First-principles data

Formula & Space group & System & Theory & Result \\
\hline
WN$_2$ & P$\bar{6}$m2, no. 187 & +2.4% biaxial strain in the (10-10) plane & DFT (PBEsol) & lowest q = 0 optical phonon frequency ν$_{opt}$ (minus sign if imaginary) 523.0 1/cm \\
TiPt$_6$Pd & P4/mmm, no. 123 & -1% biaxial strain in the (001) plane & EAM (force field) & lowest q = 0 optical phonon frequency ν$_{opt}$ (minus sign if imaginary) 66.70 1/cm \\
Ag$_2$Zn$_4$AlSi & P$\bar{6}$m2, no. 187 & - & SevenNet-l3i5 (machine-learned potential) & lowest q = 0 optical phonon frequency ν$_{opt}$ (minus sign if imaginary) -136.8 1/cm \\
VLi2RbO4 & I-42m, #121 & - & DFT (PBEsol) & lowest q = 0 optical phonon frequency ν$_{opt}$ (minus sign if imaginary) 105.7 1/cm; mean high-frequency relative permittivity 3.261; orientationally averaged refractive index in the long-wavelength limit 1.806; optical birefringence (extraordinary minus ordinary) 0.041 \\
WNbC$_2$ & Pmm2, no. 25 & - & HSE06 hybrid DFT & lowest q = 0 optical phonon frequency ν$_{opt}$ (minus sign if imaginary) 172.3 1/cm \\
AuPbAs & R3m, no. 160 & - & r2SCAN meta-GGA & lowest q = 0 optical phonon frequency ν$_{opt}$ (minus sign if imaginary) 44.08 1/cm \\
TiAu$_5$ & Cmmm, no. 65 & - & r2SCAN meta-GGA & lowest q = 0 optical phonon frequency ν$_{opt}$ (minus sign if imaginary) 50.18 1/cm \\
Heusler Co2MnGa & Fm-3m & -0.8% uniaxial strain along [110] & DFT (PBEsol) & lowest q = 0 optical phonon frequency ν$_{opt}$ (minus sign if imaginary) 231.4 1/cm \\
TiNb$_2$Sb & Ama2, no. 40 & - & PET-OMat-S (machine-learned potential) & lowest q = 0 optical phonon frequency ν$_{opt}$ (minus sign if imaginary) 94.99 1/cm \\
CaPdGa$_2$Sn & I4mm, no. 107 & - & DFT (PBEsol) & lowest q = 0 optical phonon frequency ν$_{opt}$ (minus sign if imaginary) 74.15 1/cm \\
Be2CdZnSe4 & P3m1 & - & r2SCAN meta-GGA & lowest q = 0 optical phonon frequency ν$_{opt}$ (minus sign if imaginary) 34.38 1/cm; mean high-frequency relative permittivity 6.018; orientationally averaged refractive index in the long-wavelength limit 2.453 \\
RuSe2 & P42/mnm & - & HSE12s & lowest q = 0 optical phonon frequency ν$_{opt}$ (minus sign if imaginary) -56.06 1/cm \\